Task: estimate the hybrid DFT (HSE06) result for ScCuS2 (space group R-3m).
Answer: theoretical density 3.260 g/cm^3, ⟨d_NN⟩ 2.254 Å, cell parameter a 3.806 Å, cell parameter along the c axis 21.03 Å and mean radius of the first coordination shell around the sulfur site 2.144 Å

Q: What does hybrid DFT (HSE06) give for PdPt3Ag2S6 (space group C2/m)?
A: The theoretical density is 7.993 g/cm^3, the ⟨d_NN⟩ is 2.411 Å, the cell parameter a is 12.20 Å, the lattice parameter b is 7.041 Å, the cell parameter along the c axis is 5.328 Å and the β angle of the conventional unit cell is 92.74 °.

Task: estimate the DFT (PBEsol) result for SrAs2 (space group P2_1/m).
Answer: theoretical density 5.317 g/cm^3, ⟨d_NN⟩ 2.731 Å, cell parameter a 4.546 Å, lattice parameter b 3.891 Å, cell parameter along the c axis 8.535 Å and β angle of the conventional unit cell 100.7 °

Q: What does DFT (r2SCAN) give for Ru5Al (space group P-62m)?
A: The theoretical density is 10.83 g/cm^3, the ⟨d_NN⟩ is 2.659 Å, the cell parameter a is 4.673 Å, the cell parameter along the c axis is 4.317 Å and the average distance from the Ru site to its 12 nearest neighbors is 2.680 Å.